| crystal | symmetry | method | net moment [μB/atom] |
|---|---|---|---|
| KP8 | P1 | r2SCAN+rVV10 | 0.00 |
| tetragonal YTeSe | P4/nmm | optB86b-vdW | 0.00 |
| tetragonal TlY$_2$Te$_6$ | I4/mmm | vdW-DF-cx | 0.00 |
| orthorhombic La$_2$YbRh$_2$ | Cmmm | DFT-PBE | 0.00 |